Computed values

Formula	Space group	Case	Method	Remark	Result
Zn<sub>2</sub>NiSi	I4/mmm, no. 139	-	r²SCAN+rVV10	-	volume per atom 12.4 A^3/atom
FeRuHfGe	F-43m, no. 216	-	vdW-DF2	-	D(E) averaged from about 0.4 eV below to about 0.4 eV above E<sub>F</sub> 0.434 states/eV per atom
YBaF<sub>5</sub>	P4/mmm, no. 123	-1.5% biaxial strain in the (001) plane	r²SCAN+D3(BJ)	-	ε(0) 10.6
SnPbSeTe	Pmm2, no. 25	-	PBEsol	-	volume per atom 29.8 A^3/atom
Ga5P2Sb3	I-4m2	-	optB86b-vdW	doubtful: it includes the strain energy of another functional's geometry	formation enthalpy -0.17 eV/atom
Ga<sub>4</sub>GeSb<sub>2</sub>Se	I-42m, no. 121	-	PBEsol	-	lowest zone-centre optic mode frequency (negative when imaginary) 54.62 cm-1
VW<sub>3</sub>C<sub>2</sub>Si<sub>2</sub>	P3m1, no. 156	on the lattice of W3TiC2Si2	HSE12s+SOC	-	theoretical band gap E<sub>g</sub> 0.00 eV
PtPbF6	R-3	on the lattice of PdPbF6	N12	-	relative permittivity ε<sub>r</sub> (electronic contribution, averaged over directions) 3.129; long-wavelength refractive index n<sub>∞</sub> averaged over polarisation directions 1.769